Compound & System & Theory & Remark & Result \\
\hline
bare W(110) surface & S atom (bonded to 2 H, and to 2 W of the surface) of intact adsorbed H2S, adsorption density 0.88 nm⁻² & PBEsol ΔSCF on r2SCAN+rVV10 geometries & its lab check passed, but had no case like this; at best metastable, as a reacted form is lower & S 2p3/2 core-level binding energy relative to E$_F$ (calibrated against one experimental peak) 164.26 eV \\
cubic (zinc-blende) ZnS(110) with a 1:1 H$_2$S:top-layer Zn ratio, one third of the H$_2$S split to SH + H & surface S atom (bonded to H and Zn; accepting an H bond from N, donating an H bond to S; level with the adsorbate-free surface's top heavy atom) beside reacted SiMe3(NMe2) (turned into C5H16NSi (with H from the slab, with no bond to the surface)), adsorption density 0.82 nm⁻² & r2SCAN ΔSCF on r2SCAN+rVV10 geometries & its lab check passed, but had no case like this; the surface is metastable, as it has a lower form; other products may be lower & binding energy E$_b$ of the sulfur 2p3/2 level with respect to the vacuum level of the surface without adsorbates (calibrated to one measured line) 166.57 eV; S 2p3/2 chemical shift referenced to the substrate's own S 2p3/2 line 0.21 eV; initial-state contribution to the S 2p3/2 core-level shift relative to the substrate peak -0.44 eV; final-state relaxation term in BE(S 2p3/2) − BE(substrate S 2p3/2) 0.65 eV \\
bare TiN(100) & S atom (bonded to O) of intact adsorbed SOCl2, coverage 0.86 per nm² & r2SCAN ΔSCF on r2SCAN+rVV10 geometries & its lab check passed, but had no case like this; partly dissociated, with a bond stretched by over 18%; at best metastable, as a reacted form is lower & S 2p3/2 core-level binding energy relative to E$_F$ (calibrated against one experimental peak) 162.57 eV \\
hydroxylated bixbyite In2O3(111), with 3.4 bridging OH per nm² & S atom (in SH; bonded to H, and to 2 In of the surface) of the adsorbed product of the step OH* + H2S → SH* + H2O, coverage 0.56 per nm² & HSE06 ΔSCF on r2SCAN+rVV10 geometries & its lab check passed, but had no case like this; the product may have lower forms & binding energy E$_b$ of the sulfur 2p3/2 level with respect to the vacuum level of the surface without adsorbates (calibrated to one measured line) 166.47 eV \\
clean m-ZrO$_2$($\bar{1}$11) & S atom (in C4H9S; bonded to C, and to Zr of the surface; accepting an H bond from O) of reacted BuSH (split into C4H9S (on Zr) and H (on O)), adsorption density 0.75 nm⁻² & r2SCAN ΔSCF on r2SCAN+rVV10 geometries & its lab check passed, but had no case like this; other products may be lower & binding energy E$_b$ of the sulfur 2p3/2 level with respect to the vacuum level of the surface without adsorbates (calibrated to one measured line) 166.36 eV \\
bare InP(110) & S atom (in F3S, which has no bond to the surface; bonded to 3 F) of reacted SF6 (split into F3S (with no bond to the surface), 2 × F (on In) and F (on P)), coverage 0.68 per nm² & HSE06 ΔSCF on r2SCAN+rVV10 geometries & its lab check passed, but had no case like this; other products may be lower; less sure, as electrons probably drifted into a level that the hole pulls down; a charge-transfer final state, so the main line may lie higher; functionals disagree widely & binding energy E$_b$ of the sulfur 2p3/2 level with respect to the vacuum level of the surface without adsorbates (calibrated to one measured line) 175.24 eV \\
clean m-HfO$_2$($\bar{1}$11) & S atom (bonded to H and C, and to Hf of the surface; donating an H bond to O) of intact adsorbed MeSH, adsorption density 0.76 nm⁻² & PBEsol ΔSCF on r2SCAN+rVV10 geometries & its lab check passed, but had no case like this; at best metastable, as a reacted form is lower & binding energy E$_b$ of the sulfur 2p3/2 level with respect to the vacuum level of the surface without adsorbates (calibrated to one measured line) 168.66 eV \\
bare diamond(100), with symmetric dimers (2×1) & S atom (in C2H5S; bonded to C, and to C of the surface) of reacted EtSH (split into C2H5S (on C) and H (on C)), coverage 0.99 per nm² & HSE06 ΔSCF on r2SCAN+rVV10 geometries & its lab check passed, but had no case like this; other products may be lower & binding energy E$_b$ of the sulfur 2p3/2 level with respect to the vacuum level of the surface without adsorbates (calibrated to one measured line) 168.10 eV \\
SiO$_2$(101) (α-cristobalite, single SiOH: 4.9 nm⁻²) & S atom (in C2H6OSSb; bonded to H and Sb) of the adsorbed product of the step O-Sb(OEt)2* + H2S → O-Sb(OEt)(SH)* + EtOH (earlier: Sb(OEt)3 binds at O-H and loses OEt as EtOH), adsorption density 0.61 nm⁻² & PBEsol ΔSCF on r2SCAN+rVV10 geometries & its lab check passed, but had no case like this; the product may have lower forms; less sure, as electrons probably drifted into a level that the hole pulls down & binding energy E$_b$ of the sulfur 2p3/2 level with respect to the vacuum level of the surface without adsorbates (calibrated to one measured line) 168.34 eV \\